According to PBEsol on HSE06 geometries, Fe substituting for Si in low quartz (SiO<sub>2</sub>) (charge 0, spin 2, about C2 symmetry, nucleus: Si with 4 O at 1.61 to 1.62 Å, 3.13 Å from the atom with the most spin, mean of 2 alike) (remark: the isotropic part lacks core polarization) has an isotropic hyperfine interaction with the ²⁹Si nucleus of -8.15 MHz and a silicon-29 dipolar hyperfine coupling constant (A∥ − A<sub>iso</sub>)/2 of -0.95 MHz. At the RPBE//rev-vdW-DF2 level, MoO(HCl)(NH<sub>2</sub>)Cl<sub>3</sub> bound to the (001) face of β-Mo<sub>2</sub>N terminated by both molybdenum and nitrogen (remark: the same calculation in rev-vdW-DF2 missed its lab check; some starts fell apart, so it may be short-lived) shows a formation energy w.r.t. Mo(s) + HCl(g) + NH<sub>3</sub>(g) + H<sub>2</sub>O(g) + H<sub>2</sub>(g) of -2.44 eV. At the ωB97M-V/SMD//B3LYP-D4 level, the aqueous-phase attack of the HF<sub>2</sub>⁻ ion that cleaves the Si–N bond of Si(NH<sub>2</sub>)<sub>2</sub>F-NHSiH<sub>3</sub> (a cluster representing silicon nitride) (1 further explicit water, etchant at 1 mol/L, associative path) (remark: this method missed its lab check; with so few waters the separated reactants lie too high, so the etchant seems too reactive) shows a ΔE<sub>el</sub>(separated reactants → product complex) of -110.6 kJ/mol. At the RPBE on r2SCAN geometries level, interstitial Mo in amorphous Ru<sub>46</sub>W<sub>28</sub>N<sub>26</sub> (relaxed from the largest voids, site-averaged) (remark: not checked against measurements; a learned potential made the glass) shows a heat of solution relative to bulk Mo of 0.43 eV.